DFT results

alpha-FeSO4 (Cmcm), +1.2% uniaxial strain along [100]; MACE-MPA-0 (machine-learned potential); E_strain: 0.496 meV/atom; longitudinal stress in uniaxial tension (+) or compression (−): 1.097 GPa
MnCoPt₄Al₂ (R-3m, #166), at p = 10 GPa; LDA; electronic DOS in a window of about ±0.2 eV centered on the Fermi energy: 0.945 states/eV per atom; spin polarization ratio near the Fermi energy: -55.10 %; maximum local spin moment: 3.460 μ_B
SrTiNi₂As₂ (R3m, #160); PBE; electronic DOS in a window of about ±0.2 eV centered on the Fermi energy: 0.333 states/eV per atom
In₄Ga₂PAs₅ (C2, #5), +1.5% equibiaxial strain in (001); PBEsol; mean atomic volume: 26.2 Å^3/atom
RbCd₄As₃ (R-3m, #166), +1% equibiaxial strain in (0001); PET-OMat-S (machine-learned potential); E_strain: 1.327 meV/atom; mean in-plane normal stress in the tension-positive convention: 0.746 GPa
tetragonal GeO₂; GW (G0W0@PBE); calculated E_gap: 3.12 eV; vs measured: band gap 4.68 eV (rutile)
simple cubic Bi (Pm-3m, #221); PW91; electronic DOS in a window of about ±0.2 eV centered on the Fermi energy: 0.563 states/eV per atom; average vF: 16.56 10⁵ m/s
HgZn5S4Se2 (Cm); PBE; direction-averaged hole mass mh (harmonic mean): 0.350 mₑ
rock-salt BaS (Fm-3m), -1% uniaxial strain along [110]; AM05; E_strain: 0.589 meV/atom; longitudinal stress in uniaxial tension (+) or compression (−): -0.581 GPa
Mo₆AlSn (Pm-3, #200); LDA; calculated E_gap: 0.00 eV
Sn3SiGe4 (Amm2), -0.8% uniaxial strain along [001]; PET-OMAD-S (machine-learned potential); mean atomic volume: 26.6 Å^3/atom
Sn₃GeSi₂N₈ (Pm, #6), under biaxial strain of +2.4% in the (001) plane, other dimensions fixed; MACE-MPA-0 (machine-learned potential); E_strain: 13.12 meV/atom; mean in-plane normal stress in the tension-positive convention: 6.166 GPa